Simulation summary

formula, symmetry, system, method, remark, substitution energy [eV]
ordered Cs0.2Rb0.8I, "R-3m, no. 166", "Tl(Rb) (site 2 of 2), sublattice concentration 1/12", r2SCAN+D3(BJ)-ATM, doubtful: it includes the strain energy of another functional's geometry, 2.1
D019 MoIr3, -, "La(Mo), sublattice concentration 1/6", TPSS, doubtful: it includes the strain energy of another functional's geometry, 1.7
ordered BaS0.2Se0.8, "Immm, no. 71", "P(Se) (site 2 of 2), sublattice concentration 1/20", MACE-MPA-0 (machine-learned potential), -, 2.4
Sr3Mg2Cu2As4, "P-3m1, no. 164", "Sc(Mg), sublattice concentration 1/8", DFT-r2SCAN, -, 0.0
Na2TaBiO6, "R3, no. 146", "Cd(Na) (site 2 of 2), sublattice concentration 1/8", DFT-HSE06, doubtful: it includes the strain energy of another functional's geometry, 1.7
CaMg2Pd9, P4/mmm, "Ni substituting for Pd (site 3 of 4), 1 in 18", mBEEF, doubtful: it includes the strain energy of another functional's geometry, 0.4
NbWMoCu, "F-43m, no. 216", "Fe(Cu), sublattice concentration 1/8", DFT-r2SCAN, -, -0.7
Yb2SnGe2, P4/mbm, "Si substituting for Ge, 1 in 12", DFT-PBEsol, -, 0.2